Computed values

Crystal; Space group; Case; measured; Method; Result
Mg3Ni2Al2O8; C2/m; -; -; GGA-PBEsol; density 4.47 g cm⁻³
Ni2AlSi3; R3m; -; -; r²SCAN; "density 4.78 g cm⁻³; energy relative to the most stable decomposition products -22 meV atom⁻¹; E_coh 4.96 eV atom⁻¹; total density of states (TDOS) at EF 0.16 per eV per atom"
LuOCl; R-3m; -; -; r²SCAN+D4; "density 6.82 g cm⁻³; energy relative to the most stable decomposition products -98 meV atom⁻¹"
Li5TlS4; P-3m1; -; -; r²SCAN+rVV10; "density 3.32 g cm⁻³; energy relative to the most stable decomposition products 37 meV atom⁻¹; E_coh 3.45 eV atom⁻¹"
NiPt3; C2/m; -; -; GGA-PBEsol; "density 19.07 g cm⁻³; total density of states (TDOS) at EF 1.85 per eV per atom"
AgSH; P41; -; -; r²SCAN; "density 4.11 g cm⁻³; energy relative to the most stable decomposition products 5 meV atom⁻¹; E_coh 2.86 eV atom⁻¹"
CaAu2Al; P63/mmc; -; -; r²SCAN; "density 9.04 g cm⁻³; energy relative to the most stable decomposition products 27 meV atom⁻¹; E_coh 3.82 eV atom⁻¹; total density of states (TDOS) at EF 0.37 per eV per atom"
RbMnF4; P4/mbm; -; -; GGA-PBE; "density 3.52 g cm⁻³; E_coh 4.18 eV atom⁻¹"
Ba2CrOsO6; P63mc; -; -; r²SCAN; "density 7.57 g cm⁻³; energy relative to the most stable decomposition products -47 meV atom⁻¹; E_coh 5.68 eV atom⁻¹"
RbCrTi3O8; P1; -; -; r²SCAN+rVV10; "density 3.76 g cm⁻³; energy relative to the most stable decomposition products 38 meV atom⁻¹; E_coh 6.29 eV atom⁻¹"
CsMg4Sb3; P4/mmm; spin polarisation off; -; GGA-PBE; "density 3.76 g cm⁻³; E_coh 2.36 eV atom⁻¹"
Be11C4N2; I4/mmm; -; -; r²SCAN; "density 2.33 g cm⁻³; E_coh 5.33 eV atom⁻¹"
CmFe4P12; Im-3; -; -; r²SCAN; "density 5.97 g cm⁻³; energy relative to the most stable decomposition products 6 meV atom⁻¹; E_coh 4.25 eV atom⁻¹; total density of states (TDOS) at EF 0.21 per eV per atom"
Cr2F9; P1; -; -; r²SCAN+U; "density 3.35 g cm⁻³; total density of states (TDOS) at EF 0.40 per eV per atom"
LiCuAl2; Fm-3m; -; -; GGA-PBE; "density 3.74 g cm⁻³; energy relative to the most stable decomposition products 7 meV atom⁻¹; E_coh 3.19 eV atom⁻¹; total density of states (TDOS) at EF 0.22 per eV per atom"
cubic SiP2; -; -; -; GGA-PBE; "density 3.16 g cm⁻³; energy relative to the most stable decomposition products 11 meV atom⁻¹; E_coh 3.98 eV atom⁻¹; total density of states (TDOS) at EF 0.14 per eV per atom"
CdVAsO6; Cm; -; -; r²SCAN+rVV10; "density 5.21 g cm⁻³; energy relative to the most stable decomposition products 84 meV atom⁻¹; E_coh 4.76 eV atom⁻¹"
orthorhombic BaZn2As2; -; -; -; r²SCAN; "density 5.99 g cm⁻³; E_coh 2.98 eV atom⁻¹"
Ti2SnB; R-3m; -; -; r²SCAN; "density 6.17 g cm⁻³; energy relative to the most stable decomposition products 121 meV atom⁻¹; E_coh 5.27 eV atom⁻¹; total density of states (TDOS) at EF 0.46 per eV per atom"
TaCoB; Pnma; -; -; GGA-PBE; "density 12.69 g cm⁻³; energy relative to the most stable decomposition products 6 meV atom⁻¹; E_coh 7.09 eV atom⁻¹; total density of states (TDOS) at EF 0.79 per eV per atom"
CsNaFe2O4; Pma2; -; -; r²SCAN; "density 4.05 g cm⁻³; energy relative to the most stable decomposition products 31 meV atom⁻¹; E_coh 4.56 eV atom⁻¹"
LaHI2; P63/mmc; -; -; r²SCAN+rVV10; "density 5.46 g cm⁻³; energy relative to the most stable decomposition products -70 meV atom⁻¹; E_coh 3.88 eV atom⁻¹"
NaGdIn2Br6; C2; -; -; r²SCAN; "density 3.86 g cm⁻³; energy relative to the most stable decomposition products 22 meV atom⁻¹; E_coh 3.28 eV atom⁻¹"
NiAs-type MoN; P63/mmc; -; MoN (hexagonal): density = 9.18 g/cm³ (theoretical (full) density); DFT-LDA; "density 9.49 g cm⁻³; total density of states (TDOS) at EF 0.44 per eV per atom"